{"formula": "titanium monoboride", "sg": "Cmcm", "case": "(100) slab, 6.5 Å film", "xc": "r²SCAN", "WF [eV]": 3.86}
{"formula": "TiMoSi₄", "sg": "C2/m", "case": "(001) slab, 7.1 Å film", "xc": "PBEsol", "WF [eV]": 4.36}
{"formula": "Ta₂S", "case": "2D form", "xc": "HSE12s", "remark": "doubtful", "WF [eV]": 3.66}
{"formula": "MgPd₂As", "sg": "Cmcm", "case": "(001) slab, 7.2 Å film", "xc": "PBEsol", "WF [eV]": 4.38}
{"formula": "MoPt₂", "sg": "Immm", "case": "(100) slab, 5.5 Å film", "xc": "rev-vdW-DF2", "WF [eV]": 5.31}
{"formula": "Cu₈Ge", "sg": "I4/mmm", "case": "(110) slab, 10.7 Å film", "xc": "mBEEF", "WF [eV]": 4.53}
{"formula": "RuCuZn₂", "sg": "R3̄m", "case": "(112̄0) slab, 13.4 Å film", "xc": "HSE06", "WF [eV]": 4.03}
{"formula": "Ta3Mo", "sg": "Pmma", "case": "(100) surface, 6.9 Å film", "xc": "PBEsol", "WF [eV]": 4.82}
{"formula": "CaCo₂Sn₂", "sg": "I4/mmm", "case": "(100) slab, 8.3 Å film", "xc": "r²SCAN", "WF [eV]": 4.05}
{"formula": "Sc3Se2S", "sg": "Immm", "case": "(100) surface, 7.5 Å film", "xc": "LDA", "WF [eV]": 3.54}
{"formula": "SrNiGe₂", "sg": "R3̄m", "case": "(112̄0) slab, 4.0 Å film", "xc": "LDA", "WF [eV]": 3.30}
{"formula": "MoRu₃Si₂", "sg": "P4/mmm", "case": "(101) slab, 11.0 Å film", "xc": "MS1", "WF [eV]": 4.33}